DFT results

Task: estimate the rev-vdW-DF2 result for Sb in place of one Si atom in the top plane of the Si-terminated IrSi(011) surface (axes b < a < c).
Answer: height of Sb above the clean surface's top atoms 0.67 Å, displacement of Sb from the lattice site 0.69 Å, distance from Sb to the nearest Ir 2.72 Å, distance from Sb to the nearest Si 2.94 Å, Bader charge of Sb 0.49 e and largest displacement of a host atom 0.25 Å

Task: estimate the rev-vdW-DF2 result for Sb_Pd in Pd(100) (site depth 1.9 Å).
Answer: height of Sb above the clean surface's top atoms -1.82 Å, displacement of Sb from the lattice site 0.11 Å, distance from Sb to the nearest Pd 2.75 Å, Bader charge of Sb 0.83 e and largest displacement of a host atom 0.09 Å

Task: estimate the rev-vdW-DF2 result for substitutional Sb at the Mo site 2.4 Å below the Si-terminated Mo3Si(110) surface (remark: metastable, as a structure with a displaced host atom lies over 1 eV lower).
Answer: height of Sb above the clean surface's top atoms -2.29 Å, displacement of Sb from the lattice site 0.09 Å, distance from Sb to the nearest Mo 2.57 Å, distance from Sb to the nearest Si 2.64 Å, Bader charge of Sb -0.05 e and largest displacement of a host atom 0.18 Å

Task: estimate the rev-vdW-DF2 result for Sb_Al in Al(111) (site depth 2.4 Å).
Answer: height of Sb above the clean surface's top atoms -2.32 Å, displacement of Sb from the lattice site 0.07 Å, distance from Sb to the nearest Al 2.92 Å, Bader charge of Sb -1.16 e and largest displacement of a host atom 0.18 Å

Task: estimate the rev-vdW-DF2 result for Sb in place of one Co atom 4.1 Å below the Al/Co-terminated CoAl(110) surface.
Answer: height of Sb above the clean surface's top atoms -3.97 Å, displacement of Sb from the lattice site 0.17 Å, distance from Sb to the nearest Al 2.63 Å, distance from Sb to the nearest Co 2.71 Å, Bader charge of Sb -1.14 e and largest displacement of a host atom 0.36 Å

Task: estimate the rev-vdW-DF2 result for a single Sb-for-Si substitution in the top atomic layer of the Si-terminated (112) facet of tetragonal-phase MoSi2.
Answer: height of Sb above the clean surface's top atoms 0.62 Å, displacement of Sb from the lattice site 0.63 Å, distance from Sb to the nearest Si 2.77 Å, distance from Sb to the nearest Mo 2.85 Å, Bader charge of Sb 0.09 e and largest displacement of a host atom 0.11 Å

Q: What does rev-vdW-DF2 give for substitutional Sb at the Ta site 1.3 Å below the Al-terminated Al3Ta(110) surface (Sb relaxes off the site)?
A: The height of Sb above the clean surface's top atoms is 0.70 Å, the displacement of Sb from the lattice site is 1.96 Å, the distance from Sb to the nearest Al is 2.83 Å, the Bader charge of Sb is -0.79 e and the largest displacement of a host atom is 0.34 Å.

Task: estimate the rev-vdW-DF2 result for Sb_Ta in Ta(110) (site depth 2.2 Å).
Answer: height of Sb above the clean surface's top atoms -2.32 Å, displacement of Sb from the lattice site 0.08 Å, distance from Sb to the nearest Ta 2.89 Å, Bader charge of Sb -0.74 e and largest displacement of a host atom 0.10 Å